Computed values

Formula  Theory  Remark  Longest C-C bond length in the adsorbate [angstrom]  max. Hf-Cl bond length (adsorbate) [angstrom]
Hf(cyclo[CCHCHCHCH])CpCl2 adsorbed on Si-terminated HfSi(210) (axes b < c < a)  rev-vdW-DF2  an adsorbate's ring lies on the surface, and has nearly left its metal  1.47  2.45